bare RuAl(110), C atom (bonded to 3 H and Pt; one of 2 alike) of intact adsorbed Pt(MeCp)Me3, coverage 1.00 per nm² / r2SCAN ΔSCF on r2SCAN+rVV10 geometries (remark: not checked against measurements; partly dissociated, with a bond stretched by over 18%; at best metastable, as a reacted form is lower) / C 1s XPS chemical shift vs. C bonded to 3 H and Pt in gas-phase (MeCp)PtMe3 (adsorbate-free surface work function added): -1.30 eV / initial-state part of the C 1s shift (relative to C bonded to 3 H and Pt in gaseous Pt(MeCp)Me3, after adding the adsorbate-free surface's work function): 0.76 eV / final-state (screening) part of the C 1s shift (relative to C bonded to 3 H and Pt in gaseous Pt(MeCp)Me3, after adding the adsorbate-free surface's work function): -2.06 eV
clean Mo(110), C atom (bonded to H, 2 C and Mg, and to Mo of the surface; one of 2 alike) of intact adsorbed MgCp2, areal coverage of 0.89 per square nanometer / r2SCAN ΔSCF on r2SCAN+rVV10 geometries (remark: not checked against measurements; partly dissociated, with a bond stretched by over 18%) / core-level C 1s binding-energy shift (relative to C bonded to H, 2 C and Mg in gaseous MgCp2, after adding the adsorbate-free surface's work function): -1.07 eV / initial-state part of the C 1s shift (relative to C bonded to H, 2 C and Mg in gaseous MgCp2, after adding the adsorbate-free surface's work function): 1.72 eV / final-state (screening) part of the C 1s shift (relative to C bonded to H, 2 C and Mg in gaseous MgCp2, after adding the adsorbate-free surface's work function): -2.79 eV
clean Si$_{0.5}$Ge$_{0.5}$(100)-p(2×2) with buckled dimers, C atom (bonded to 3 H and C) of intact adsorbed EtOH, areal coverage of 0.82 per square nanometer / PBEsol ΔSCF on r2SCAN+rVV10 geometries (remark: not checked against measurements; one random arrangement of the alloy) / C 1s core-level shift relative to C bonded to 3 H and C in gas-phase EtOH: -0.11 eV
bare θ-TaN(0001), ending in Ta, C atom (in C4H12NSi; bonded to 3 H and Si, and to Ta of the surface) of reacted SiMe3(NMe2) (split into C4H12NSi (on Ta), CH2 (on Ta) and H (on Ta)), areal coverage of 1.12 per square nanometer / r2SCAN ΔSCF on r2SCAN+rVV10 geometries (remark: not checked against measurements; the surface is metastable, as it has a lower form; other products may be lower) / core-level C 1s binding-energy shift (relative to C bonded to 3 H and Si in gaseous SiMe3(NMe2), after adding the adsorbate-free surface's work function): -0.66 eV / initial-state term of the carbon 1s core-level shift (CLS) after adding the adsorbate-free surface's work function, taking carbon bonded to 3 H and Si in an isolated (CH₃)₃SiN(CH₃)₂ molecule as zero: 2.23 eV / screening part of the carbon 1s core-level shift measured from C with 3 H and one Si as bonded neighbours in SiMe3(NMe2) vapour (aligned to the vacuum level by adding the adsorbate-free work function): -2.89 eV
gaseous propionic acid (EtCOOH), C atom (bonded to 2 O and C), molecule in vacuo / all-electron r2SCAN ΔSCF on r2SCAN+rVV10 geometries / C 1s chemical shift referenced to the carbon atom bonded to 4 H in the free CH$_{4}$ molecule: 4.08 eV
bare W(110), C atom (bonded to 3 H and Si; one of 3 alike) of intact adsorbed trimethyl(pyrrolidino)silane, coverage 0.88 per nm² / PBEsol ΔSCF on r2SCAN+rVV10 geometries (remark: not checked against measurements) / core-level C 1s binding-energy shift (relative to C bonded to 3 H and Si in gaseous SiMe3(NC4H8), after adding the adsorbate-free surface's work function): -0.49 eV
clean monoclinic HfO$_{2}$(-111) surface, C atom (bonded to N and 2 C; one of 2 alike) of intact adsorbed benzotriazole, areal coverage of 0.76 per square nanometer / HSE06 ΔSCF on r2SCAN+rVV10 geometries (remark: not checked against measurements; at best metastable, as a reacted form is lower) / core-level C 1s binding-energy shift (relative to C bonded to N and 2 C in gaseous benzotriazole, a mean over 2 such atoms): 0.50 eV
monoclinic ZrO2 in P21/c, C on O's site next to Ca on Zr's site, charge -2, on the O site with 3 Zr at 2.05 to 2.16 Å, atom: C with 1 O at 1.54 Å and 3 Zr at 2.18 to 2.38 Å, part of the defect / PBEsol ΔSCF on r2SCAN geometries (remark: such values missed their lab check; less sure, as charge may have moved towards the hole) / C 1s binding energy minus that of interstitial carbon in charge state +4: -9.07 eV
clean Ru(0001), C atom (bonded to 2 H and 2 C) of intact adsorbed Si(nPr)(OMe)3, areal coverage of 0.63 per square nanometer / r2SCAN ΔSCF on r2SCAN+rVV10 geometries (remark: not checked against measurements) / core-level C 1s binding-energy shift (relative to C bonded to 2 H and 2 C in gaseous Si(nPr)(OMe)3, after adding the adsorbate-free surface's work function): -0.62 eV / initial-state part of the C 1s shift (relative to C bonded to 2 H and 2 C in gaseous Si(nPr)(OMe)3, after adding the adsorbate-free surface's work function): 1.34 eV / final-state (screening) part of the C 1s shift (relative to C bonded to 2 H and 2 C in gaseous Si(nPr)(OMe)3, after adding the adsorbate-free surface's work function): -1.96 eV
clean Ir(111), C atom (bonded to H and 2 C, and to Ir of the surface; C-C 1.45 to 1.50 Å, C-surface Ir 2.18 Å) of intact adsorbed Ir(acac)3, areal coverage of 0.63 per square nanometer / r2SCAN ΔSCF on r2SCAN+rVV10 geometries (remark: not checked against measurements) / core-level C 1s binding-energy shift (relative to C bonded to H and 2 C in gaseous Ir(acac)3, after adding the adsorbate-free surface's work function): 0.08 eV / initial-state part of the C 1s shift (relative to C bonded to H and 2 C in gaseous Ir(acac)3, after adding the adsorbate-free surface's work function): 2.47 eV / final-state (screening) part of the C 1s shift (relative to C bonded to H and 2 C in gaseous Ir(acac)3, after adding the adsorbate-free surface's work function): -2.39 eV
SiO2 on the polar faces of 4H-SiC, C atom (bonded to 1 H at 1.09 Å and 3 Si at 1.85 to 1.86 Å; bonded to the added H; 3.9 Å into the 4H-SiC from the interface at the Si face (0001) of 4H-SiC) at a Si vacancy with added 2 H (charge -1; spin moment 1 μB; 3.4 Å into the 4H-SiC from the interface at the Si face (0001) of 4H-SiC) in a stack / PBEsol ΔSCF on HSE06 geometries (remark: atoms' shifts narrowly missed their lab check; one small model of the interface; the mean of any spin-split line) / C 1s core-level shift relative to the same atom in the defect-free structure: -0.52 eV
hydroxylated α-Al$_{2}$O$_{3}$(0001) surface with 15.3 bridging OH groups per nm², C atom (bonded to 3 H and N; one of 6 alike) of intact adsorbed Ga(NMe2)3, areal coverage of 0.73 per square nanometer / PBEsol ΔSCF on r2SCAN+rVV10 geometries (remark: not checked against measurements) / core-level C 1s binding-energy shift (relative to C bonded to 3 H and N in gaseous Ga(NMe2)3): -1.27 eV
(101) face of alpha-cristobalite SiO$_{2}$ carrying 4.9 hydroxyls per square nanometre as single silanols, C atom (in C4H9O2Sb; bonded to H, O and C) of the adsorbed product of the step O-Sb(OEt)2* + H → O-Sb(OEt)(OCHMe)* + H2 (earlier: Sb(OEt)3 binds at O-H and loses OEt as EtOH), areal coverage of 0.61 per square nanometer / PBEsol ΔSCF on r2SCAN+rVV10 geometries (remark: not checked against measurements; the product may have lower forms; less sure, as electrons probably drifted into a level that the hole pulls down; about the mean of a spin-split line) / core-level C 1s binding-energy shift (relative to C bonded to 2 H, O and C in gaseous Sb(OEt)3): -0.57 eV
OH-terminated amorphous Ta$_{2}$O$_{5}$ (4.7 OH nm⁻²), C atom (in C2H5Al; bonded to 3 H and C) of the adsorbed product of the step O-H* + O-AlEt2* → (O)2AlEt* + C2H6 (earlier: AlEt3 monomer binds at O-H and loses Et as C2H6), areal coverage of 0.79 per square nanometer / PBEsol ΔSCF on r2SCAN+rVV10 geometries (remark: not checked against measurements; one small patch, and a learned potential made the glass; the surface is metastable, as it has a lower form; the product may have lower forms) / ΔBE(C 1s) vs. C bonded to 3 H and C in AlEt3(g): -1.30 eV
Si(100)-(2×1), with one Cl on each dimer atom, C atom (in CH4Al; bonded to 3 H and Al) of reacted AlHMe2 (split into CH4AlCl (with Cl from the slab, on Cl) and CH3 (on Si)), coverage 0.85 per nm² / r2SCAN ΔSCF on r2SCAN+rVV10 geometries (remark: not checked against measurements; other products may be lower) / core-level C 1s binding-energy shift (relative to C bonded to 3 H and Al in gaseous AlHMe2): -1.24 eV / initial-state part of the C 1s shift (relative to C bonded to 3 H and Al in gaseous AlHMe2): 0.08 eV / final-state (screening) part of the C 1s shift (relative to C bonded to 3 H and Al in gaseous AlHMe2): -1.32 eV
β-Si$_{3}$N$_{4}$ (0001) with surface densities of 6.0 nm⁻² for NH$_{2}$ and 6.0 nm⁻² for NH, C atom (in C5H4F3O2, which has no bond to the surface; bonded to 3 F and C) of reacted trifluoroacetylacetone (enol) (split into C5H4F3O2 (with no bond to the surface) and H (on N)), areal coverage of 0.67 per square nanometer / HSE06 ΔSCF on r2SCAN+rVV10 geometries (remark: not checked against measurements; other products may be lower; less sure, as electrons probably drifted into a level that the hole pulls down) / core-level C 1s binding-energy shift (relative to C bonded to 3 F and C in gaseous Htfac): -2.19 eV
bixbyite (Ia-3) In$_{2}$O$_{3}$ with a hydroxylated (111) face carrying bridging OH at an areal density of 3.4 nm⁻², C atom (in C2H6InO; bonded to 3 H and O) of the adsorbed product of the step O-InMe2* + H2O2 → O-InMe(OMe)* + H2O (earlier: InMe3 binds at O-H and loses Me as CH4), areal coverage of 0.56 per square nanometer / PBEsol ΔSCF on r2SCAN+rVV10 geometries (remark: not checked against measurements; the product may have lower forms) / chemical shift ΔE$_{b}$ of the C 1s core level relative to C with 3 H and one In as bonded neighbours in an isolated In(CH3)3 molecule: 0.96 eV
MgO(111) after surface hydroxylation, with 13.1 OH/nm² in bridging positions, C atom (in C6H18HfN3; bonded to 3 H and N; one of 6 alike) of the adsorbed product of the step O-H* + Hf(NMe2)4 → O-Hf(NMe2)3* + HNMe2, areal coverage of 1.09 per square nanometer / HSE06 ΔSCF on r2SCAN+rVV10 geometries (remark: not checked against measurements; the product may have lower forms) / C 1s CLS referenced to C bonded to 3 H and N in free Hf(NMe2)4, average of 8 like atoms: -2.71 eV
bare β-Ga2O3(010), C atom (in C6H16NSi; bonded to H, N and 2 C; C-N 1.52 Å, C-C 1.53 Å) of reacted SiH3(NiPr2) (split into C6H16NSi (on Ga and O) and H (on Ga)), coverage 0.73 per nm² / HSE06 ΔSCF on r2SCAN+rVV10 geometries (remark: not checked against measurements; the surface is metastable, as it has a lower form; other products may be lower) / core-level C 1s binding-energy shift (relative to C bonded to H, N and 2 C in gaseous SiH3(NiPr2)): 0.38 eV
gaseous methanesulfonic acid (MeSO3H), C atom (bonded to 3 H and S), molecule in vacuo / CCSD(T) with a fixed core hole on r2SCAN+rVV10 geometries / C 1s chemical shift referenced to the carbon atom bonded to 4 H in the free CH$_{4}$ molecule: 1.32 eV
AlN(10-10) fully covered with Al-NH$_{2}$ and N-H groups (one NH$_{2}$ per top Al, one H per top N), C atom (bonded to 3 H and Al; C-Al 1.97 Å) of intact adsorbed AlMe2Cl, areal coverage of 1.08 per square nanometer / HSE06 ΔSCF on r2SCAN+rVV10 geometries (remark: not checked against measurements) / C 1s core-electron binding energy shift (ΔCEBE) relative to C attached to 3 H and Al in an isolated (CH3)2AlCl molecule: -2.32 eV
clean hexagonal La$_{2}$O$_{3}$(0001), C atom (bonded to 3 H and N; one of 2 alike) of intact adsorbed SiMe3(NMe2), areal coverage of 0.83 per square nanometer / r2SCAN ΔSCF on r2SCAN+rVV10 geometries (remark: not checked against measurements; a little less sure, as it converged slowly) / C 1s binding energy shift vs. C bound to 3 H and N in gas-phase DMATMS: -0.69 eV / final-state component of the C 1s CLS vs C bonded to 3 H and N in Me3SiNMe2(g): -1.18 eV
4H-carborundum, O$_{C}$–Sc$_{Si}$ complex, 4H polytype, charge +1, on the C site with 4 Si at 1.88 to 1.90 Å and the Si site with 4 C at 1.88 to 1.89 Å, atom: C with 3 Si at 1.83 Å and 1 Sc at 2.09 Å, 2.1 Å from the defect / HSE06 ΔSCF on r2SCAN geometries (remark: such values missed their lab check) / C 1s BE shift referenced to the same crystallographic site in the pristine host: -0.62 eV / C 1s XPS chemical shift vs. the mean of all carbon sites in the defect-free crystal: -0.65 eV
clean TiN(100) surface, C atom (in C4H10O3P; bonded to 2 H, C and P) of reacted BuPO3H2 (split into C4H10O3P (on Ti) and H (on Ti)), areal coverage of 0.56 per square nanometer / RPBE ΔSCF on r2SCAN+rVV10 geometries (remark: not checked against measurements; other products may be lower; the hole is probably overscreened in this small cell; a charge-transfer final state, so the main line may lie higher) / core-level C 1s binding-energy shift (relative to C bonded to 2 H, C and P in gaseous BuPO3H2, after adding the adsorbate-free surface's work function): -2.27 eV
bare GaAs(110), C atom (bonded to 2 H, C and Ga; C-C 1.53 Å, C-Ga 2.06 Å) of intact adsorbed GaEt3, coverage 0.74 per nm² / r2SCAN ΔSCF on r2SCAN+rVV10 geometries (remark: not checked against measurements; at best metastable, as a reacted form is lower) / core-level C 1s binding-energy shift relative to C bonded to 2 H, C and Ga in gaseous GaEt3: -1.11 eV / ΔE$_{i}$ for C 1s relative to C bonded to 2 H, C and Ga in gaseous GaEt3: 0.94 eV / final-state (screening) part of the C 1s shift (relative to C bonded to 2 H, C and Ga in gaseous GaEt3): -2.05 eV
clean Pt(111), C atom (in C4H10AlO; bonded to H, O and 2 C) of the adsorbed product of the step AlMe2(OiPr) → AlMe(OiPr)* + Me*, areal coverage of 0.94 per square nanometer / RPBE ΔSCF on r2SCAN+rVV10 geometries (remark: not checked against measurements; the program warned about the relaxation's electronic state; the product may have lower forms) / core-level C 1s binding-energy shift (relative to C bonded to H, O and 2 C in gaseous AlMe2(OiPr), after adding the adsorbate-free surface's work function): -0.82 eV
clean Rh(111), C atom (in a molecule with no bond to the surface; bonded to H, N and 2 C; one of 2 alike) of intact adsorbed SiH3(NiPr2), areal coverage of 1.01 per square nanometer / r2SCAN ΔSCF on r2SCAN+rVV10 geometries (remark: not checked against measurements; at best metastable, as a reacted form is lower) / core-level C 1s binding-energy shift (relative to C bonded to H, N and 2 C in gaseous SiH3(NiPr2), after adding the adsorbate-free surface's work function): -1.14 eV / initial-state part of the C 1s shift (relative to C bonded to H, N and 2 C in gaseous SiH3(NiPr2), after adding the adsorbate-free surface's work function): 0.92 eV / final-state (screening) part of the C 1s shift (relative to C bonded to H, N and 2 C in gaseous SiH3(NiPr2), after adding the adsorbate-free surface's work function): -2.06 eV